DFT results

With r2SCAN, we obtain for the lanthanum nickel copper germanide La₂NiCu₃Ge₄ (space group P4̄m2) a Fermi-level DOS projected onto La 5d orbitals (per eV per La atom) of 0.59, a Fermi-level DOS projected onto La 4f orbitals (per eV per La atom) of 0.090, a Fermi-level DOS projected onto Ni 3d orbitals (per eV per Ni atom) of 0.80, a Fermi-level DOS projected onto Cu 3d orbitals (per eV per Cu atom) of 0.13, a Fermi-level DOS projected onto Ge 4s orbitals (per eV per Ge atom) of 0.045 and a Fermi-level DOS projected onto Ge 4p orbitals (per eV per Ge atom) of 0.37.